First-principles data

When ordered InTe₀.₅Se₀.₅ [Cm, No. 8] is calculated with DFT-LDA (remark: doubtful: it includes the strain energy of another functional's geometry), the energy per atom referenced to the Cm-ordered phase with 48% unlike pairs is 4.258 meV per atom.